Q: What does transition-state theory on r²SCAN+rVV10 give for HfCl4 adsorbed on a full inhibitor layer of butanethiol (bound by BuSH + OH* → C4H9S* + H2O; 3.8 per nm²) on hydroxylated monoclinic HfO2(-111) surface with 2.3 terminal and 2.3 bridging OH groups per nm² (surface cell area 1.31 nm²) (remark: not checked against measurements; it binds more strongly between the inhibitors; rates may be too high at low temperature; with estimated vibrations)?
A: The Arrhenius activation energy for molecular desorption (250 °C) is 0.98 eV, the log10 of the attempt frequency for molecular desorption in s⁻¹ at 250 °C is 18.4, the common logarithm of k_des in s⁻¹ for the molecularly adsorbed species leaving intact at 150 °C is 6.7, the common logarithm of k_des in s⁻¹ for the molecularly adsorbed species leaving intact at 250 °C is 9.0 and the common logarithm of k_des in s⁻¹ for the molecularly adsorbed species leaving intact at 350 °C is 10.5.